DFT results

Q: What does r2SCAN+rVV10 shifted to the HSE06 gap give for MgPbAt4 (C2/m)?
A: The RI (long-wavelength limit) is 2.51, the ε_inf is 6.30, the refractive index at a wavelength of 589 nm is 2.75, the long-wavelength birefringence is 0.126, the birefringence at 589 nm is 0.183 and the Abbe number (ν_d) is 7.7.

Task: estimate the r2SCAN shifted to the HSE06 gap result for orthorhombic potassium zirconium hydride K2ZrH6 (Ama2, #40).
Answer: RI (long-wavelength limit) 1.88, ε_inf 3.54, refractive index at a wavelength of 589 nm 1.94, long-wavelength birefringence 0.094, birefringence at 589 nm 0.114 and Abbe number (ν_d) 20

Q: What does r2SCAN shifted to the HSE06 gap give for monoclinic lithium yttrium bismuth selenide Li3Y2BiSe6 (C2/m, #12)?
A: The RI (long-wavelength limit) is 2.69, the ε_inf is 7.23, the refractive index at a wavelength of 589 nm is 2.93, the long-wavelength birefringence is 0.106, the birefringence at 589 nm is 0.142 and the Abbe number (ν_d) is 9.0.

Task: estimate the r2SCAN+rVV10 shifted to the HSE06 gap result for cubic francium plutonium iodide Fr2PuI6 (Fm-3m, #225).
Answer: RI (long-wavelength limit) 2.18, ε_inf 4.77, refractive index at a wavelength of 589 nm 1.98, lowest photon energy with direct absorption coefficient α_dir ≥ 1 μm⁻¹ 1.40 eV, calculated optical absorption onset relative to E_g 0.14 eV and lowest photon energy with direct absorption coefficient α_dir ≥ 10 μm⁻¹ 1.69 eV

Task: estimate the r2SCAN+rVV10 shifted to the HSE06 gap result for alpha-Hg3K2Ge2S8.
Answer: RI (long-wavelength limit) 2.30, ε_inf 5.29, refractive index at a wavelength of 589 nm 2.42, long-wavelength birefringence 0.241, birefringence at 589 nm 0.270 and lowest photon energy with direct absorption coefficient α_dir ≥ 1 μm⁻¹ 3.25 eV

Task: estimate the r2SCAN+rVV10 shifted to the HSE06 gap result for C26H18Cl6FeN10S2 (P-1).
Answer: RI (long-wavelength limit) 1.92, ε_inf 3.70, refractive index at a wavelength of 589 nm 2.02, long-wavelength birefringence 0.308, birefringence at 589 nm 0.395 and lowest photon energy with direct absorption coefficient α_dir ≥ 1 μm⁻¹ 2.60 eV

Q: What does r2SCAN+U+rVV10 shifted to the HSE06 gap give for alpha-MoCl3?
A: The RI (long-wavelength limit) is 2.05, the ε_inf is 4.19, the refractive index at a wavelength of 589 nm is 2.12, the long-wavelength birefringence is 0.070, the birefringence at 589 nm is 0.086 and the Abbe number (ν_d) is 19.

Task: estimate the r2SCAN shifted to the HSE06 gap + SOC result for monoclinic Ba2SiPo2S2 (P2_1/m, #11).
Answer: RI (long-wavelength limit) 2.62, ε_inf 6.87, refractive index at a wavelength of 589 nm 3.05, long-wavelength birefringence 0.329, birefringence at 589 nm 0.724 and lowest photon energy with direct absorption coefficient α_dir ≥ 1 μm⁻¹ 1.56 eV

Q: What does r2SCAN+U+rVV10 shifted to the HSE06 gap give for CsVSbI6 (P312)?
A: The RI (long-wavelength limit) is 2.17, the ε_inf is 4.69, the refractive index at a wavelength of 589 nm is 2.35, the long-wavelength birefringence is 0.088, the birefringence at 589 nm is 0.136 and the Abbe number (ν_d) is 7.2.

Task: estimate the r2SCAN shifted to the HSE06 gap result for monoclinic ThWO7Te (P2_1/c, #14).
Answer: RI (long-wavelength limit) 2.15, ε_inf 4.64, refractive index at a wavelength of 589 nm 2.21, long-wavelength birefringence 0.084, birefringence at 589 nm 0.093 and Abbe number (ν_d) 29

Q: What does r2SCAN shifted to the HSE06 gap give for orthorhombic cesium rubidium plutonium oxide Cs2RbPuO5 (Immm, #71)?
A: The RI (long-wavelength limit) is 1.94, the ε_inf is 3.77, the refractive index at a wavelength of 589 nm is 2.02, the long-wavelength birefringence is 0.036, the birefringence at 589 nm is 0.065 and the Abbe number (ν_d) is 13.

Task: estimate the r2SCAN shifted to the HSE06 gap + SOC result for monoclinic Tl2RbIF2 (P2_1/m, #11).
Answer: RI (long-wavelength limit) 2.06, ε_inf 4.25, refractive index at a wavelength of 589 nm 2.18, long-wavelength birefringence 0.137, birefringence at 589 nm 0.189 and Abbe number (ν_d) 11

Q: What does r2SCAN shifted to the HSE06 gap give for SrY2O4 (Cmcm)?
A: The RI (long-wavelength limit) is 1.90, the ε_inf is 3.60, the refractive index at a wavelength of 589 nm is 1.93, the long-wavelength birefringence is 0.048, the birefringence at 589 nm is 0.053 and the Abbe number (ν_d) is 43.

Task: estimate the r2SCAN shifted to the HSE06 gap result for monoclinic lithium neptunium oxide Li5NpO6 (C2/m, #12).
Answer: RI (long-wavelength limit) 2.05, ε_inf 4.21, refractive index at a wavelength of 589 nm 2.13, long-wavelength birefringence 0.026, birefringence at 589 nm 0.030 and Abbe number (ν_d) 17

Q: What does r2SCAN+U shifted to the HSE06 gap give for BaMg30NiO32 (P4/mmm)?
A: The RI (long-wavelength limit) is 1.71, the ε_inf is 2.94, the refractive index at a wavelength of 589 nm is 1.73, the long-wavelength birefringence is 0.006, the birefringence at 589 nm is 0.007 and the Abbe number (ν_d) is 63.

Q: What does r2SCAN shifted to the HSE06 gap give for monoclinic Cu2SiS3 (Cc)?
A: The RI (long-wavelength limit) is 2.67, the ε_inf is 7.15, the refractive index at a wavelength of 589 nm is 2.90, the long-wavelength birefringence is 0.041, the birefringence at 589 nm is 0.115 and the lowest photon energy with direct absorption coefficient α_dir ≥ 1 μm⁻¹ is 2.58 eV.